- Al2O3-TeO2 glass (40 mol% TeO2, balance Al2O3): r²SCAN+rVV10 (remark: a learned potential made the glass) ion-clamped dielectric constant 3.31, εs 10.9
- ZrO2-Ta2O5-HfO2 glass (27.7 mol% HfO2 and 20.5 mol% Ta2O5, balance ZrO2): r²SCAN+rVV10 (remark: a learned potential made the glass) ion-clamped dielectric constant 4.51, εs 21.2
- Al0.42Si0.36Hf0.22O1.28N0.34 glass: r²SCAN+rVV10 (remark: a learned potential made the glass) ion-clamped dielectric constant 3.33, εs 9.70
- Ta2O5-SiO2 glass (27.6 mol% SiO2, balance Ta2O5): r²SCAN+rVV10 (remark: a learned potential made the glass) ion-clamped dielectric constant 3.75, εs 14.9
- Al0.37Si0.33B0.3O1.13N0.36 glass: r²SCAN+rVV10 (remark: a learned potential made the glass) ion-clamped dielectric constant 2.77, εs 6.20
- Sn0.38Ga0.32In0.3O1.69 glass: r²SCAN+rVV10 (remark: a learned potential made the glass) ion-clamped dielectric constant 4.15, εs 14.6
- Bi2O3-La2O3-HfO2 glass (33.3 mol% HfO2 and 21.7 mol% La2O3, balance Bi2O3): r²SCAN+rVV10 (remark: a learned potential made the glass) ion-clamped dielectric constant 4.72, εs 24.1
- S85Ge10Si5 glass: r²SCAN+rVV10 (remark: a learned potential made the glass) ion-clamped dielectric constant 4.33, εs 5.05
- amorphous Si83La17 oxide: r²SCAN+rVV10 (remark: a learned potential made the glass) ion-clamped dielectric constant 2.50, εs 6.24
- amorphous Al65Si35 oxynitride with 18% N: r²SCAN+rVV10 (remark: a learned potential made the glass) ion-clamped dielectric constant 2.94, εs 8.95
- P2O5-doped SiO2 glass (2.6 mol% P2O5): r²SCAN+rVV10 (remark: a learned potential made the glass) ion-clamped dielectric constant 2.16, εs 3.91
- SiO2-B2O3-ZnO glass (22 mol% B2O3 and 12.2 mol% ZnO, balance SiO2): r²SCAN+rVV10 (remark: a learned potential made the glass; the cells have voids) ion-clamped dielectric constant 2.27, εs 4.52
- a-SiO2-TiO2 (molar ratio 89:11): r²SCAN+rVV10 (remark: a learned potential made the glass) ion-clamped dielectric constant 2.36, εs 4.47
- Te53As39Ge8 glass: r²SCAN+rVV10 (remark: a learned potential made the glass) ion-clamped dielectric constant 17.9, εs 35.6
- amorphous In54Sn32Ga14 oxide: r²SCAN+rVV10 (remark: a learned potential made the glass) ion-clamped dielectric constant 4.35, εs 16.3
- SiO2-CaO-B2O3 glass (42 mol% CaO and 13.6 mol% B2O3, balance SiO2): r²SCAN+rVV10 (remark: a learned potential made the glass) ion-clamped dielectric constant 2.60, εs 7.96